compound	symmetry	theory	result
Ge$_2$Sc$_7$Te$_2$	Imm2	r2SCAN meta-GGA	specific surface energy of the easiest face in its most favourable termination 0.40 J m-2; work function Φ for the most stable facet and termination 4.04 eV
Sc5Ru6Sn	P-3m1	r2SCAN meta-GGA	specific surface energy of the easiest face in its most favourable termination 1.11 J m-2; work function Φ for the most stable facet and termination 3.62 eV
laitakarite (Bi$_4$Se$_3$)	R-3m	r²SCAN+D4	specific surface energy of the easiest face in its most favourable termination 0.14 J m-2; work function Φ for the most stable facet and termination 5.04 eV
Y4Mg3In	Im-3m	r2SCAN meta-GGA	specific surface energy of the easiest face in its most favourable termination 1.03 J m-2
FeMnZr	Amm2	r2SCAN meta-GGA	specific surface energy of the easiest face in its most favourable termination 1.63 J m-2; work function Φ for the most stable facet and termination 3.96 eV
ScNiB2	Pnma	r2SCAN meta-GGA	specific surface energy of the easiest face in its most favourable termination 1.98 J m-2; work function Φ for the most stable facet and termination 2.99 eV
Hf$_2$Nb$_3$Si$_4$	P2$_1$/c	r2SCAN meta-GGA	specific surface energy of the easiest face in its most favourable termination 2.00 J m-2; work function Φ for the most stable facet and termination 4.75 eV
BiCuTe	C2/m	r²SCAN+rVV10	specific surface energy of the easiest face in its most favourable termination 0.19 J m-2; work function Φ for the most stable facet and termination 3.87 eV
GeRhSc	Pnma	r2SCAN meta-GGA	specific surface energy of the easiest face in its most favourable termination 1.48 J m-2; work function Φ for the most stable facet and termination 3.49 eV
AsNb$_3$Te$_3$	P6$_3$/m	r²SCAN+rVV10	specific surface energy of the easiest face in its most favourable termination 0.53 J m-2; work function Φ for the most stable facet and termination 5.07 eV
ZrTiTe4	P2/m	r²SCAN+rVV10	specific surface energy of the easiest face in its most favourable termination 0.19 J m-2; work function Φ for the most stable facet and termination 5.05 eV
Au$_3$Rh$_3$Sc$_2$	P4mm	r2SCAN meta-GGA	specific surface energy of the easiest face in its most favourable termination 1.26 J m-2; work function Φ for the most stable facet and termination 4.55 eV
ZrNiIr	P63/mmc	r2SCAN meta-GGA	specific surface energy of the easiest face in its most favourable termination 2.01 J m-2; work function Φ for the most stable facet and termination 3.11 eV
TiIrZn	P-3m1	r2SCAN meta-GGA	specific surface energy of the easiest face in its most favourable termination 1.35 J m-2; work function Φ for the most stable facet and termination 4.60 eV
Mo$_7$W$_5$	P2/m	r2SCAN meta-GGA	specific surface energy of the easiest face in its most favourable termination 3.16 J m-2; work function Φ for the most stable facet and termination 4.12 eV
AgNb$_2$Se$_4$	Pnma	r2SCAN meta-GGA	specific surface energy of the easiest face in its most favourable termination 0.07 J m-2; work function Φ for the most stable facet and termination 5.62 eV
Ga$_3$Ni$_3$Zn	Ia-3d	r2SCAN meta-GGA	specific surface energy of the easiest face in its most favourable termination 1.39 J m-2; work function Φ for the most stable facet and termination 4.78 eV
Ca$_2$Ni$_7$	R-3m	r2SCAN meta-GGA	specific surface energy of the easiest face in its most favourable termination 0.92 J m-2; work function Φ for the most stable facet and termination 2.09 eV
AlHfTi	P6$_3$/mmc	r2SCAN meta-GGA	specific surface energy of the easiest face in its most favourable termination 2.00 J m-2; work function Φ for the most stable facet and termination 4.24 eV
La2Pt3ZnSi4	P-4m2	r2SCAN meta-GGA	specific surface energy of the easiest face in its most favourable termination 1.28 J m-2; work function Φ for the most stable facet and termination 3.91 eV
AlPaTc$_2$	Fm-3m	r2SCAN meta-GGA	specific surface energy of the easiest face in its most favourable termination 1.44 J m-2; work function Φ for the most stable facet and termination 3.59 eV
Mo$_5$OsTa$_6$	Immm	r²SCAN+rVV10	specific surface energy of the easiest face in its most favourable termination 3.23 J m-2; work function Φ for the most stable facet and termination 4.86 eV
FeRh$_2$U	P4/mmm	r2SCAN meta-GGA	specific surface energy of the easiest face in its most favourable termination 1.59 J m-2; work function Φ for the most stable facet and termination 3.76 eV
MgSc5N6	C2/m	r2SCAN meta-GGA	specific surface energy of the easiest face in its most favourable termination 1.17 J m-2; work function Φ for the most stable facet and termination 3.64 eV